DFT results

formula; space group; system; method; result; measured
Co21B6Ge2; Fm-3m; -; PBE; a-axis lattice constant 10.44 angstrom; a = 10.499 Å (Cr23C6 type (tau))
luzonite-type In0.25Ga0.75As; -; -; PBE; "a-axis lattice constant 5.860 angstrom; calculated density 5.147 g/cm³; average distance from each atom to its closest neighbor 2.523 angstrom"; -
thallium bismuth sulfide; R-3m; -1.2% uniaxial strain parallel to [11-20]; PBEsol; "a-axis lattice constant 4.082 angstrom; unit-cell edge length c 21.82 angstrom; calculated density 7.615 g/cm³; average distance from each atom to its closest neighbor 2.899 angstrom; shortest Bi nearest-neighbour distance 2.824 angstrom; maximum distance from Bi to its first-shell neighbors 2.831 angstrom"; unstrained TlBiS2 (rhombohedral, R-3m): a = 4.15 Å (hexagonal axes)
CsCl-type MnNi; -; -; PBE; "a-axis lattice constant 2.921 angstrom; calculated density 7.574 g/cm³; average distance from each atom to its closest neighbor 2.529 angstrom; shortest Mn nearest-neighbour distance 2.529 angstrom; maximum distance from Mn to its first-shell neighbors 2.529 angstrom"; a = 2.97 Å (β, cubic, powder, precipitate isolated from aged Fe-Ni-Mn martensite, X-ray diffraction)
CdPTe3; C2/m; -1.5% uniaxial strain parallel to [100]; PBE+D3(BJ); "a-axis lattice constant 6.876 angstrom; lattice constant b 12.16 angstrom; unit-cell edge length c 7.422 angstrom; calculated density 5.886 g/cm³; average distance from each atom to its closest neighbor 2.527 angstrom; shortest Cd nearest-neighbour distance 2.993 angstrom"; -
ordered Mg0.4Zn0.6O; R-3m; under an applied pressure of 6 GPa; PBE; "a-axis lattice constant 3.008 angstrom; unit-cell edge length c 36.84 angstrom; calculated density 5.606 g/cm³; average distance from each atom to its closest neighbor 2.119 angstrom; shortest O nearest-neighbour distance 2.096 angstrom; maximum distance from O to its first-shell neighbors 2.148 angstrom"; -
InGaAsBi; Pmm2; -1.2% biaxial strain in the (100) plane; PBE; "a-axis lattice constant 4.451 angstrom; lattice constant b 4.420 angstrom; unit-cell edge length c 6.306 angstrom; calculated density 6.270 g/cm³; average distance from each atom to its closest neighbor 2.649 angstrom; shortest As nearest-neighbour distance 2.585 angstrom"; -
NbCrCSi; R3m; -1% biaxial strain parallel to (0001); PBEsol; "a-axis lattice constant 2.940 angstrom; unit-cell edge length c 19.32 angstrom; calculated density 6.373 g/cm³; average distance from each atom to its closest neighbor 2.158 angstrom; shortest Nb nearest-neighbour distance 2.164 angstrom; maximum distance from Nb to its first-shell neighbors 2.164 angstrom"; -
MgZn3O4; P3m1; -1% biaxial strain in the (0001) plane; r2SCAN; "a-axis lattice constant 3.219 angstrom; unit-cell edge length c 10.47 angstrom; calculated density 5.027 g/cm³; average distance from each atom to its closest neighbor 1.966 angstrom; shortest Zn nearest-neighbour distance 1.967 angstrom; maximum distance from Zn to its first-shell neighbors 1.980 angstrom"; -
ordered Hf0.5Zr0.5O2; P4/mmm; under an applied pressure of 2 GPa; PBE; "a-axis lattice constant 3.593 angstrom; unit-cell edge length c 5.082 angstrom; calculated density 8.446 g/cm³; average distance from each atom to its closest neighbor 2.196 angstrom; shortest Zr nearest-neighbour distance 2.207 angstrom; maximum distance from Zr to its first-shell neighbors 2.207 angstrom"; -
Mg4SnGeSi2O12; P1; -; PBEsol; "a-axis lattice constant 5.459 angstrom; lattice constant b 6.856 angstrom; unit-cell edge length c 6.951 angstrom; calculated density 3.741 g/cm³; average distance from each atom to its closest neighbor 1.774 angstrom; shortest Si nearest-neighbour distance 1.626 angstrom"; -
Mg5ZnO6; P2/m; -; r2SCAN; "a-axis lattice constant 5.154 angstrom; lattice constant b 2.978 angstrom; unit-cell edge length c 7.289 angstrom; calculated density 4.199 g/cm³; average distance from each atom to its closest neighbor 2.095 angstrom; conventional-cell β 90.02 deg"; -